| Compound | Space group | Method | Remark | E<sub>form</sub> [eV per atom] |
|---|---|---|---|---|
| W<sub>4</sub>Pt | No. 166 | r2SCAN+SOC | - | 0.18 |
| YZr<sub>3</sub>Al<sub>8</sub> | No. 160 | DFT (r2SCAN) | - | -0.59 |
| Mo<sub>6</sub>RuAg | No. 200 | r2SCAN+D3(BJ)-ATM | - | 0.26 |
| BaCaLa<sub>2</sub>Ir | No. 123 | LAK | doubtful: it includes the strain energy of another functional's geometry | -0.41 |
| V<sub>2</sub>WMo<sub>2</sub> | No. 166 | SevenNet-l3i5 (machine-learned potential) | - | -0.11 |
| IrB | No. 62 | TM | - | -0.18 |
| Zr3TiP2Se4 | Pm | DFT (r2SCAN) | doubtful: it includes the strain energy of another functional's geometry | -1.48 |
| WAu<sub>3</sub> | No. 194 | DFT (LDA) | - | 0.51 |